DFT results

Task: estimate the PBEsol result for Sc9CO8 (space group I4/mmm).
Answer: elastic shear modulus 125 GPa and Young's modulus 307 GPa

Q: What does PBEsol give for GaAuLi (space group P63/mmc)?
A: The elastic shear modulus is 30 GPa and the Young's modulus is 79 GPa.

Q: What does r2SCAN give for NbScC2 (space group P63/mmc)?
A: The elastic shear modulus is 145 GPa and the Young's modulus is 360 GPa.

Q: What does r2SCAN give for WSnTiO6 (space group P21/c)?
A: The elastic shear modulus is 64 GPa and the Young's modulus is 163 GPa.

Q: What does r²SCAN+rVV10 give for AuPtTe4 (space group P2/m)?
A: The elastic shear modulus is 32 GPa and the Young's modulus is 78 GPa.

Q: What does r2SCAN give for MgCu2SiSe2S2 (space group C2)?
A: The elastic shear modulus is 29 GPa and the Young's modulus is 77 GPa.

Q: What does r2SCAN give for GaLiO2 (space group P212121)?
A: The elastic shear modulus is 48 GPa and the Young's modulus is 124 GPa.

Task: estimate the r²SCAN+U result for V3Ti2RbO12 (space group R-3c).
Answer: elastic shear modulus 42.3 GPa and Young's modulus 111 GPa

Q: What does r²SCAN+U give for NiLi2O3 (space group C2/m)?
A: The elastic shear modulus is 92 GPa and the Young's modulus is 224 GPa.

Q: What does r²SCAN+U give for TiYO3 (space group P-1)?
A: The elastic shear modulus is 71 GPa and the Young's modulus is 183 GPa.

Q: What does r2SCAN give for HgCsSbTe3 (space group P21/c)?
A: The elastic shear modulus is 9 GPa and the Young's modulus is 23 GPa.

Task: estimate the r2SCAN result for Zn2Cu3Ni (space group P4/mmm).
Answer: elastic shear modulus 56 GPa and Young's modulus 149 GPa

Task: estimate the r2SCAN result for Ti3N5 (space group I4/m).
Answer: elastic shear modulus 91 GPa and Young's modulus 231 GPa

Q: What does r²SCAN+U give for TiCuGdLaO6 (space group Pc)?
A: The elastic shear modulus is 72 GPa and the Young's modulus is 187 GPa.

Task: estimate the r2SCAN result for TcIrMg2O6 (space group P1).
Answer: elastic shear modulus 80 GPa and Young's modulus 210 GPa

Task: estimate the r2SCAN result for A15 Mo3Pt (space group Pm-3n).
Answer: elastic shear modulus 90 GPa and Young's modulus 244 GPa

Q: What does r2SCAN give for ReRuOsB6 (space group P-3m1)?
A: The elastic shear modulus is 247 GPa and the Young's modulus is 595 GPa.

Task: estimate the r²SCAN+rVV10 result for KBiSe2 (space group R-3m).
Answer: elastic shear modulus 23 GPa and Young's modulus 57 GPa

Q: What does r2SCAN give for Ga4Zn3N6 (space group Pnnm)?
A: The elastic shear modulus is 37 GPa and the Young's modulus is 96 GPa.

Task: estimate the r2SCAN result for Ir2CdSe4 (space group C2/m).
Answer: elastic shear modulus 22 GPa and Young's modulus 60 GPa

Q: What does r²SCAN+rVV10 give for SnBeRb2Te4 (space group C2/c)?
A: The elastic shear modulus is 9 GPa and the Young's modulus is 23 GPa.

Q: What does r2SCAN give for Os4Ru3Mo (space group P-6m2)?
A: The elastic shear modulus is 230 GPa and the Young's modulus is 572 GPa.

Q: What does r2SCAN give for Mg9Y (space group P-6m2)?
A: The elastic shear modulus is 18 GPa and the Young's modulus is 47 GPa.

Task: estimate the r2SCAN result for L10 IrMn (space group P4/mmm).
Answer: elastic shear modulus 151 GPa and Young's modulus 370 GPa